First-principles data

When the (105) surface of LiSn3Se4 in I4/mmm is calculated with RPBE, the surface energy γ is 0.1 J/m^2.
When the (011) surface of Li2Mn2Si4O11 in P-1 is calculated with r2SCAN+U, the surface energy γ is 0.8 J/m^2.
When N4 Ta2 Y1 in Cmcm, #63 is calculated with r2SCAN meta-GGA, the volume is 12 A^3/atom.
When beta-AgGaO2 is calculated with r2SCAN meta-GGA, the total magnetic moment per atom is 0.0 μB per atom.
We ran r2SCAN+rVV10 on Se1 Sn1 Th1 in P4/nmm, #129 and found that its elastic shear modulus is 53 GPa and its Young's modulus of elasticity is 134 GPa.
When In1 Y2(103) surface in Pnma, #62 is calculated with r2SCAN meta-GGA, the surface energy γ is 1.1 J/m^2.
When Br6 Hf1 Mg1 in R-3, #148 is calculated with r2SCAN+rVV10, the crystal density is 5.06 g cm⁻³, the decomposition energy (negative if stable) is 62 meV atom⁻¹ and the crystal binding energy relative to isolated atoms is 3.75 eV per atom.
When the (221) surface of Ir3Zn5 in Cmmm is calculated with r2SCAN meta-GGA, the E_vac − E_F is 4.9 eV.
When Ge1 Hg1 Te1 in Pnma, #62 is calculated with r2SCAN+rVV10, the crystal density is 7.35 g cm⁻³, the decomposition energy (negative if stable) is 66 meV atom⁻¹, the crystal binding energy relative to isolated atoms is 2.48 eV per atom and the Fermi-level density of states is 0.01 per eV per atom.
When Ga5 Sn1 Ti4 in P4/m, #83 is calculated with r2SCAN meta-GGA, the ΔE_f is -0.5 eV per atom.
We ran r2SCAN meta-GGA on Ca1 Ni1 Si1(001) surface in P4/nmm, #129 (spin polarisation off) and found that its E_vac − E_F is 2.2 eV.
When Cu2 Ge1 S4 Sr1(01-12) surface in P3_221, #154 is calculated with r2SCAN meta-GGA, the ionisation energy is 5.3 eV.